rev-vdW-DF2 predicts that the band of the Al-O stretch of OH bonded to two Al (mixed with the Al-O stretch of OH bonded to two Al and Ru; one mode per cell) at the reacting site after the step O-H* + Ru(EtCp)2 → O-Ru(EtCp)* + EtCpH on hydroxylated α-Al2O3(0001) surface with 15.3 bridging OH groups per nm² (cell area 1.4 nm²) (remark: the product may have lower forms) has a mean length of the stretching bonds of 1.835 Å.
rev-vdW-DF2 gives the band of the O-H stretch of weakly hydrogen-bonded OH bonded to Si (2 modes per cell) at the reacting site before the step O-HfCl3* + MeNH2 → O-HfCl2(NHMe)* + HCl (earlier: HfCl4 binds at O-H and loses Cl as HCl) on α-cristobalite SiO2(101) with 4.9 single silanols per nm² (1.6 nm² cell) a mean length of the stretching bonds of 0.974 Å.
r2SCAN+rVV10 gives the band of the N-H stretch of weakly hydrogen-bonded NH bonded to two Si (2 modes per cell) at the reacting site before the step Ru(chd)(CO)3 → Ru(chd)(CO)2* + CO (chd = 1,3-cyclohexadiene) on (0001)-oriented β-Si3N4 with 6.0 NH2 and 6.0 NH surface species per nm² (cell area 1.5 nm²) a mean length of the stretching bonds of 1.021 Å, a Cartesian force constant between the bond's two atoms (along the bond) of 38.1 eV/Å² and a hydrogen-bond length from H to N of 2.24 Å.
r2SCAN+rVV10 predicts that the band of the O-H stretch of weakly hydrogen-bonded OH bonded to Ga (one mode per cell) at the reacting site before the step O-H* + SiMe3(NMe2) → O-SiMe3* + HNMe2 on amorphous InGaZnO4 with 6.9 OH/nm² (cell area 1.2 nm²) (remark: one small patch, and a learned potential made the glass) has a mean length of the stretching bonds of 0.969 Å, a Cartesian force constant between the bond's two atoms (along the bond) of 47.1 eV/Å² and a hydrogen-bond length from H to O of 2.21 Å.
r2SCAN+rVV10 predicts that the band of the Ge-Si stretch of SiH bonded to two Cl and Ge (one mode per cell) at the reacting site after the step SiH2Cl2(g) → SiHCl2* + H* (at the two atoms of one dimer (bare Ge and bare Ge)) on clean Si(001)-(2×1) surface (cell area 2.4 nm²) (remark: the product may have lower forms) has a mean length of the stretching bonds of 2.357 Å, a Cartesian force constant between the bond's two atoms (along the bond) of 9.3 eV/Å² and a share of the named motion in the band of 67 %.
DFT (PBEsol) gives the band of the C-C stretch of CH3 bonded to C (mixed with the rock of CH3 bonded to C; the higher in wavenumber of 2 such; one mode per cell) at the reacting site after the step AlMe2(OiPr) → AlMe(OiPr)* + Me* on pristine Ru(0001) (cell area 1.0 nm²) (remark: the product may have lower forms) a mean length of the stretching bonds of 1.514 Å.